DFT results

Compound, System, Method, Remark, Shortest edge of the pseudocubic cell [Å], Middle edge of the pseudocubic cell [Å], Longest edge of the pseudocubic cell [Å]
P21/c monoclinic phase of Hf0.5Zr0.5O2 with Y dopants at 6.25% of cation sites and charge-neutralizing O vacancies at 1.56% of sites, "epitaxial constraint: polar phase (001), biaxial strain -1%, orientation of lowest energy for this phase, 1 SQS, Hf15Zr15Y2O63", r²SCAN+rVV10, not checked against measurements, 5.004, 5.210, 5.338
"HfO2 (Pbcn, SG 60) with magnesium at 3.12% of cation sites, charge neutrality being kept by oxygen vacancies at 1.56% of oxygen sites", "epitaxial constraint: polar phase (001), biaxial strain -2%, orientation of lowest energy for this phase, 1 SQS, Hf31MgO63", DFT (r2SCAN), not checked against measurements, 4.927, 5.134, 5.744
"Zr-doped t-HfO2 (P42/nmc, 75% Zr on cation sites)", "zero pressure, one Zr24Hf8O64 SQS", DFT (LDA), -, 5.024, 5.024, 5.109
bismuth-doped tetragonal HfO2 (space group P42/nmc) with Bi on 12.5% of its cation sites and compensating vacancies on 3.12% of its O sites, "zero pressure, one Hf28Bi4O62 SQS", r²SCAN+rVV10, "not checked against measurements; the tetragonal cell is distorted, and is tetragonal only on average", 5.109, 5.113, 5.197
P21/c monoclinic phase of HfO2 with Gd dopants at 6.25% of cation sites and charge-neutralizing O vacancies at 1.56% of sites, "epitaxial constraint: polar phase (111), biaxial strain -1%, orientation of lowest energy for this phase, 1 SQS, Hf30Gd2O63", DFT (LDA), not checked against measurements; the monoclinic phase is strongly distorted, 5.032, 5.107, 5.272
magnesium-doped tetragonal Hf0.5Zr0.5O2 (space group P42/nmc) with Mg on 3.12% of its cation sites and compensating vacancies on 1.56% of its O sites, "epitaxial constraint: polar phase (111), biaxial strain +3%, orientation of lowest energy for this phase, 1 SQS, Zr16Hf15MgO63", r²SCAN+rVV10, "not checked against measurements; the tetragonal cell is distorted, and is tetragonal only on average", 5.103, 5.118, 5.238
polar o-Hf0.5Zr0.5O2 with 6.25% of the cations replaced by Ge, "epitaxial constraint: polar phase (001), biaxial strain 0%, orientation of lowest energy for this phase, 1 SQS, Hf15Zr15Ge2O64", DFT-PBEsol, not checked against measurements, 5.014, 5.045, 5.267
lutetium-doped tetragonal ZrO2 (space group P42/nmc) with Lu on 12.5% of its cation sites and compensating vacancies on 3.12% of its O sites, "zero pressure, one Zr28Lu4O62 SQS", DFT (LDA), not checked against measurements, 5.051, 5.058, 5.076
antipolar orthorhombic (Pbca) ZrO2 with Lu on 6.25% of the cation sites and compensating vacancies on 1.56% of the O sites, "stress-free, one quasi-random Zr30Lu2O63 cell", r²SCAN+rVV10, not checked against measurements, 5.043, 5.107, 5.266
m-HfO2 (space group P21/c) with substitutional Al at 12.5% and Ti at 6.25% of cation sites plus charge-compensating vacancies at 3.12% of O sites, "zero pressure, one Hf26Al4Ti2O62 SQS", DFT-PBEsol, not checked against measurements, 5.055, 5.089, 5.248
P21/c ZrO2 with 12.5% of the cations replaced by Ce, "epitaxial constraint: polar phase (001), biaxial strain 0%, orientation of lowest energy for this phase, 1 SQS, Zr28Ce4O64", DFT-PBEsol, not checked against measurements, 5.102, 5.290, 5.335
polar o-ZrO2 with 6.25% of the cations replaced by Ge, "epitaxial constraint: polar phase (001), biaxial strain +2%, orientation of lowest energy for this phase, 1 SQS, Zr30Ge2O64", DFT (r2SCAN), not checked against measurements, 5.000, 5.154, 5.425